PBEsol predicts that B₃AlN₂As₂ (space group P3m1, No. 156) has a N(E) within ~0.2 eV of E_F of 0.037 states/eV per atom.

LDA predicts that the ruthenium platinum nickel silicide RuPt₂NiSi₂ (space group R3̄m, No. 166) has a N(E) within ~0.2 eV of E_F of 0.911 states/eV per atom.